Computed values

Calculations on Zn substituting for Ga (5-fold site) in SrPtCuGa2 in P4/nmm (25% Zn) with GGA-PBEsol yield a D(E) averaged from about 0.4 eV below to about 0.4 eV above EF of 0.455 states/eV per atom. Calculations on a neutral missing silicon atom (12-fold site) in Mn₆B₂Si in Immm, no. 71 (36-atom cell) with r2SCAN+rVV10 yield a D(E) averaged from about 0.4 eV below to about 0.4 eV above EF of 0.712 states/eV per atom, a spin polarization around the Fermi energy of 23.49 %, a total magnetic moment per cell of 39.11 μB and a largest atomic spin magnetic moment of 2.100 μB. Calculations on Si substituting for Mo in Mo in Im-3m (1 in 32) with GGA-PBEsol yield a D(E) averaged from about 0.4 eV below to about 0.4 eV above EF of 0.635 states/eV per atom. With GGA-PBEsol, we obtain for a substitutional iron impurity at the magnesium site in Ba₂MgRuO₆ in Fm-3m, no. 225 (1 in 4) (remark: not the ground state) a D(E) averaged from about 0.4 eV below to about 0.4 eV above EF of 0.469 states/eV per atom, a spin polarization around the Fermi energy of 43.21 %, a total magnetic moment per cell of 11.86 μB and a largest atomic spin magnetic moment of 3.602 μB. With r²SCAN, we obtain for W₉SnPt₁₇ in Imm2, no. 44 a D(E) averaged from about 0.4 eV below to about 0.4 eV above EF of 0.528 states/eV per atom. With rVV10, we obtain for a neutral Ta-on-Se antisite (next to 1 Sn and 2 Ta) in HfTa2SnSe8 in P2/m (36-atom cell) a D(E) averaged from about 0.4 eV below to about 0.4 eV above EF of 0.294 states/eV per atom. With EV93, we obtain for Pd substituting for Pt (site 1 of 2) in Pt3Al in I4/mcm (1 in 24) a D(E) averaged from about 0.4 eV below to about 0.4 eV above EF of 0.520 states/eV per atom. With HSE06, we obtain for a substitutional zirconium impurity at the tin site in L12 Ni₃Sn in Pm-3m, no. 221 (1 in 8) a D(E) averaged from about 0.4 eV below to about 0.4 eV above EF of 0.381 states/eV per atom. Calculations on Zr3SnTe8 in P63mc with r2SCAN+D3(BJ) yield a D(E) averaged from about 0.4 eV below to about 0.4 eV above EF of 0.342 states/eV per atom. With rMS-RPBEl, we obtain for neutral antisite uranium on the iron sublattice (site 2 of 2) in UFe₈Al₄ in C2/m, no. 12 (26-atom cell) (remark: doubtful) a D(E) averaged from about 0.4 eV below to about 0.4 eV above EF of 0.775 states/eV per atom, a spin polarization around the Fermi energy of -31.50 %, a total magnetic moment per cell of 20.19 μB and a largest atomic spin magnetic moment of 2.401 μB. With r2SCAN+rVV10, we obtain for neutral antisite thallium on the vanadium sublattice in Tl₂VF₆ in Fm-3m, no. 225 (36-atom cell) (remark: doubtful: the cells may be in different spin or electronic states, so their differences needn't come from the stated change) a D(E) averaged from about 0.4 eV below to about 0.4 eV above EF of 0.133 states/eV per atom. With LDA, we obtain for a substitutional phosphorus impurity at the sulfur site (site 2 of 2) in Y₄AlS₃ in Cmmm, no. 65 (1 in 12) a D(E) averaged from about 0.4 eV below to about 0.4 eV above EF of 0.366 states/eV per atom. With r²SCAN, we obtain for a substitutional magnesium impurity at the niobium site (12-fold site) in Nb₃B₂ in P4/mbm, no. 127 (1 in 18) a D(E) averaged from about 0.4 eV below to about 0.4 eV above EF of 0.328 states/eV per atom. Calculations on a substitutional arsenic impurity at the bismuth site (site 1 of 2) in monoclinic barium bismuth oxide in C2/m, no. 12 (25% As) with GGA-PBEsol yield a D(E) averaged from about 0.4 eV below to about 0.4 eV above EF of 0.018 states/eV per atom. With LDA, we obtain for U₂Ir₂In in P4/mbm, no. 127 a D(E) averaged from about 0.4 eV below to about 0.4 eV above EF of 2.406 states/eV per atom, a spin polarization around the Fermi energy of 15.08 % and a largest atomic spin magnetic moment of 0.359 μB. Calculations on neutral antisite indium on the aluminum sublattice in ScInAl in P-6m2, no. 187 (36-atom cell) with TM yield a D(E) averaged from about 0.4 eV below to about 0.4 eV above EF of 0.438 states/eV per atom. Calculations on a nanosheet of NbMoSe₄ with r2SCAN+D3(BJ)-ATM yield a D(E) averaged from about 0.4 eV below to about 0.4 eV above EF of 0.509 states/eV per atom. Calculations on a neutral missing carbon atom in MgV₄AlC₂ in P-6m2, no. 187 (32-atom cell) with v2-sregTM yield a D(E) averaged from about 0.4 eV below to about 0.4 eV above EF of 0.745 states/eV per atom. With GGA-PBEsol, we obtain for neutral hydrogen at an interstitial site in Nb₂CN in P3m1, no. 156 (32-atom cell) a D(E) averaged from about 0.4 eV below to about 0.4 eV above EF of 0.367 states/eV per atom. Calculations on a substitutional cadmium impurity at the gold site in AuSb₂S₂ in P-1, no. 2 (1 in 6) with BEEF-vdW yield a D(E) averaged from about 0.4 eV below to about 0.4 eV above EF of 0.252 states/eV per atom. Calculations on In substituting for Fe (next to 4 Fe and 4 Ge) in Fe3Ge in Fm-3m (16.7% In) with optPBE-vdW yield a D(E) averaged from about 0.4 eV below to about 0.4 eV above EF of 0.970 states/eV per atom, a spin polarization around the Fermi energy of -48.25 %, a total magnetic moment per cell of 10.11 μB and a largest atomic spin magnetic moment of 2.271 μB. Calculations on In substituting for Sc (next to 3 As and 2 S) in Sc8As4S3 in C2/m (6.25% In) with LDA yield a D(E) averaged from about 0.4 eV below to about 0.4 eV above EF of 0.430 states/eV per atom. With r²SCAN, we obtain for a substitutional carbon impurity at the nitrogen site in Ca₂N (calcium subnitride) in R-3m, no. 166 (1 in 16) a D(E) averaged from about 0.4 eV below to about 0.4 eV above EF of 0.296 states/eV per atom. With MS0, we obtain for a substitutional tin impurity at the antimony site in HfNb₂Sb in Cmcm, no. 63 (25% Sn) a D(E) averaged from about 0.4 eV below to about 0.4 eV above EF of 0.703 states/eV per atom. Calculations on Al₈C₃N₄ in R-3m, no. 166 with HISS yield a D(E) averaged from about 0.4 eV below to about 0.4 eV above EF of 0.060 states/eV per atom. Calculations on Bi substituting for Si in La4Si2Sb in I-42d (1 in 8) with mBEEF yield a D(E) averaged from about 0.4 eV below to about 0.4 eV above EF of 0.753 states/eV per atom. Calculations on As substituting for P (next to 6 Cr and 3 Nb) in NbCrP in P31m (1 in 9) with AM05 yield a D(E) averaged from about 0.4 eV below to about 0.4 eV above EF of 0.721 states/eV per atom, a total magnetic moment per cell of 0.001 μB and a largest atomic spin magnetic moment of 0.001 μB. Calculations on a substitutional silver impurity at the platinum site in Sr₂CaPt₆PdB₂ in C2/m, no. 12 (1 in 18) with r2SCAN+D3(BJ)-ATM yield a D(E) averaged from about 0.4 eV below to about 0.4 eV above EF of 0.241 states/eV per atom. Calculations on Ni₃CuO in Pm-3m, no. 221 with MS1 yield a D(E) averaged from about 0.4 eV below to about 0.4 eV above EF of 1.175 states/eV per atom. With r2SCAN+SOC, we obtain for a neutral missing indium atom (12-fold site) in Zr₄MoIn₃ in P4/mmm, no. 123 (32-atom cell) a D(E) averaged from about 0.4 eV below to about 0.4 eV above EF of 0.601 states/eV per atom. Calculations on Fe₂Co in I4/mmm, no. 139 with LDA yield a D(E) averaged from about 0.4 eV below to about 0.4 eV above EF of 0.849 states/eV per atom, a spin polarization around the Fermi energy of -42.90 % and a largest atomic spin magnetic moment of 2.521 μB. With MS-PBEl, we obtain for neutral antisite iridium on the vanadium sublattice in TaVMn₂Ir₂Al₂ in P-4m2, no. 115 (32-atom cell) a D(E) averaged from about 0.4 eV below to about 0.4 eV above EF of 0.234 states/eV per atom.